Simulation summary

Q: What does PBEsol give for Al substituting for Si (site 1 of 3) in Ni$_2$PtSi$_3$ (space group R3m, no. 160) (on 1 of 12 sublattice sites)?
A: The density of states within about 0.4 eV of the Fermi level is 0.401 states/eV per atom.

Task: estimate the LDA result for the (11$\bar{2}$0) wurtzite manganese monotelluride surface (film 8.9 angstroms in thickness) (remark: not the ground state; doubtful: it includes the strain energy of another functional's geometry).
Answer: surface energy 0.47 J/m2

Task: estimate the HSE06 result for K3Ba6Bi2SbO3 (space group C2/m).
Answer: energy of formation -1.57 eV/atom

Q: What does r2SCAN+rVV10 give for Co substituting for Zn in orthorhombic zinc silicon nitride (space group Pna2$_1$, no. 33) (on 1 of 8 sublattice sites)?
A: The theoretical widest gap near the Fermi level is 2.110 eV and the theoretical gap between filled and empty levels is 2.110 eV.

Q: What does r2SCAN+rVV10 give for the (11$\bar{2}$0) C$_3$CrMoW surface (space group P3m1, no. 156) (film 7.1 angstroms in thickness)?
A: The surface energy is 3.96 J/m2.

Q: What does MACE-MPA-0 (machine-learned potential) give for Cr$_2$Ga$_4$Sc (space group I4/mmm, no. 139)?
A: The shear modulus (Hill average) is 60.34 GPa, the Young's modulus (Hill average) is 152.4 GPa, the elastic constant C11 is 182.4 GPa, the elastic constant C12 is 115.6 GPa, the elastic constant C13 is 53.81 GPa and the elastic constant C33 is 167.6 GPa.

Q: What does r2SCAN give for the (100) ordered Hf$_{0.5}$Ti$_{0.5}$Ni surface (space group P2$_1$/m, no. 11) (film 4.7 angstroms in thickness)?
A: The theoretical band gap is 0.00 eV.

Q: What does LDA give for the (001) AsIrSb surface (space group P2$_1$/c, no. 14) (film 11.7 angstroms in thickness) (remark: doubtful: it includes the strain energy of another functional's geometry)?
A: The surface energy is 1.37 J/m2.

Task: estimate the MACE-MPA-0 (machine-learned potential) result for FePdPt$_4$ (space group P4/mmm, no. 123).
Answer: bulk modulus 230 GPa

Q: What does PBEsol give for a neutral Se-on-Au antisite (2-fold site) in ScAuOSe (space group P21) (32-atom cell)?
A: The mean outward shift of the defect site's first shell of neighbours is 0.128 Å.

Task: estimate the AK13 result for Fe substituting for Ru in Ba$_3$NaO$_6$Ru (space group R$\bar{3}$c, no. 167) (on 1 of 4 sublattice sites) (remark: not the ground state).
Answer: theoretical widest gap near the Fermi level 1.097 eV and theoretical gap between filled and empty levels 1.097 eV

Q: What does HSE06 give for the (11$\bar{2}$0) AlAsSeZn surface (space group R3m, no. 160) (film 6.0 angstroms in thickness)?
A: The electron affinity is 4.23 eV.

Q: What does PBEsol give for a neutral Pt vacancy in La4Pt (space group I4/m) (25-atom cell, Pt-rich)?
A: The defect formation energy is 2.41 eV.

Q: What does r2SCAN give for Ru3Co2RhAl6 (space group Cmmm)?
A: The energy of formation is -0.74 eV/atom.

Q: What does r2SCAN+rVV10 give for AgCo$_8$Ni (space group P3m1, no. 156)?
A: The density of states within about 0.4 eV of the Fermi level is 0.678 states/eV per atom, the spin polarisation near the Fermi level is -61.34 % and the largest spin moment on one atom is 1.929 μB.

Task: estimate the PBEsol result for ordered Cs$_{0.5}$Rb$_{0.5}$HBr$_2$ (space group I422, no. 97).
Answer: static permittivity 7.5

Q: What does r2SCAN+rVV10 give for the (001) Pt$_2$Ta surface (space group Cmcm, no. 63) (film 11.8 angstroms in thickness)?
A: The density of states within about 0.2 eV of the Fermi level is 0.461 states/eV per atom.

Q: What does HSE06 give for a neutral Zn-on-Hg antisite in Cd2HgZnS4 (space group I-4) (32-atom cell)?
A: The theoretical widest gap near the Fermi level is 1.947 eV and the theoretical gap between filled and empty levels is 1.947 eV.

Task: estimate the EAM (force field) result for Au$_8$Cu (space group I4/mmm, no. 139).
Answer: elastic constant C44 31.02 GPa, Poisson's ratio (Hill average) 0.454, longitudinal speed of sound in a polycrystal 3.263 km/s, transverse speed of sound in a polycrystal 0.944 km/s and elastic Debye temperature 126.8 K

Q: What does PET-OMat-S (machine-learned potential) give for ordered MgSe$_{0.125}$Te$_{0.875}$ (space group Pmm2, no. 25)?
A: The energy of formation is -0.92 eV/atom.

Task: estimate the PBEsol result for a neutral In vacancy in AgCu4In (space group F-43m) (24-atom cell).
Answer: density of states within about 0.4 eV of the Fermi level 0.344 states/eV per atom

Task: estimate the SG4 result for a neutral C interstitial in La3Ag5Zn6 (space group C2/m) (28-atom cell, from the pure elements) (remark: doubtful: it includes the strain energy of another functional's geometry).
Answer: defect formation energy 1.97 eV

Task: estimate the HSE06 result for In substituting for Nb in L12 NbRu$_3$ (on 1 of 8 sublattice sites).
Answer: density of states within about 0.4 eV of the Fermi level 0.867 states/eV per atom

Task: estimate the r2SCAN result for V2Ru3Zn (space group P4/mmm).
Answer: lattice constant a 2.993 Å and lattice constant c 8.953 Å

Q: What does HSE06 give for the (010) La$_6$PSb$_5$ surface (space group C2/m, no. 12) (film 20.3 angstroms in thickness)?
A: The density of states within about 0.2 eV of the Fermi level is 0.156 states/eV per atom.

Q: What does r2SCAN give for the (010) TiZn$_6$Zr$_5$ surface (space group Cmmm, no. 65) (film 20.7 angstroms in thickness)?
A: The density of states within about 0.2 eV of the Fermi level is 0.502 states/eV per atom.

Q: What does MS-PBEl give for the (010) surface of ZrNbSi (space group Pnma) (3.6 Å film)?
A: The density of states within about 0.2 eV of the Fermi level is 0.756 states/eV per atom.

Q: What does PBEsol+SOC give for Cu substituting for Mg in MgN$_2$Zr (space group Pnma, no. 62) (on 1 of 8 sublattice sites)?
A: The net spin moment of the cell is 0.998 μB, the largest spin moment on one atom is 0.389 μB and the largest orbital moment on one atom, in size is 0.005 μB.

Task: estimate the r2SCAN+D3(BJ) result for a sheet of ZrSe2 (space group R-3m) (4 layers).
Answer: hole mass (harmonic mean over directions) 0.206 m_e

Task: estimate the PET-OMAD-S (machine-learned potential) result for the (10$\bar{1}$1) CaMg$_3$ surface (space group P6$_3$/mmc, no. 194) (film 7.9 angstroms in thickness).
Answer: surface energy 0.64 J/m2

Task: estimate the PBEsol result for the (100) CoIr$_3$ surface (space group Imm2, no. 44) (film 8.1 angstroms in thickness).
Answer: density of states within about 0.2 eV of the Fermi level 1.568 states/eV per atom, spin polarisation near the Fermi level -13.10 % and largest spin moment on one atom 1.651 μB

Q: What does r2SCAN give for the (001) surface of Ba4TeI4 (space group C2/m) (10.3 Å film)?
A: The theoretical band gap is 0.00 eV.